ωB97M-V//ωB97X-D3(BJ) run on gaseous CoF(OH), name: fluoro(hydroxo)cobalt (remark: not a one-electron transition, so may not be a spectrum's first strong band) finished: contribution of cobalt 3d atomic orbitals to the molecular orbital that loses an electron on vertical ionization = 97 %, r_rms (ionized orbital, vertical ionization) = 0.7 Å